Simulation summary

r2SCAN+rVV10 run on KTlIn2I8 (I-4m2) finished: shortest In–I distance = 2.73 angstrom, shortest Tl–I distance = 3.51 angstrom, shortest K–I distance = 3.53 angstrom
r²SCAN run on rhombohedral CaCu3S3 (R-3) finished: shortest Cu–S distance = 2.30 angstrom, shortest Ca–S distance = 2.82 angstrom
r²SCAN run on orthorhombic La4Rh3Au (Pmm2) finished: shortest La–Rh distance = 2.76 angstrom, shortest Rh–Au distance = 2.94 angstrom
r²SCAN run on Hf4GaAlN2 (P-6m2) finished: shortest Hf–N distance = 2.23 angstrom, shortest Hf–Ga distance = 2.87 angstrom, shortest Hf–Al distance = 2.93 angstrom